Calculated properties

The reaction Hf(Me2amd)* + 3 F* → Hf vacancy + HfF3(Me2amd)(g) (Me2amd = N,N'-dimethylacetamidinate) at a top Hf atom (originally bonded to 6 F; already out on the surface, 6.3 Å from its lattice site) on fluorinated m-HfO₂(-111) with 18.3 F/nm² (reconstructed surface, 1.31 nm² cell) was studied in r2SCAN+rVV10 (remark: not checked against measurements; the surface has many rebuilt forms, and lower ones may exist; the surface is metastable, as it has a lower form), where its desorption energy of the volatile etch product equals 2.83 eV.
The reaction Al(NMe2)3* → Al vacancy + Al(NMe2)3(g) at a top Al atom (originally bonded to 5 F) on α-AlF₃(11-20) surface (surface area of 1.39 nm² per cell) was studied in RPBE//r2SCAN+rVV10 (remark: not checked against measurements; a state may be metastable), where its desorption energy of the volatile etch product equals 0.34 eV.